Simulation summary

PET-OMAD-S (machine-learned potential) predicts that In (P6_3/mmc) (starting from the P63/mmc structure) (remark: doubtful) has a total energy with respect to the I4/mmm structure of 5.27 meV/atom.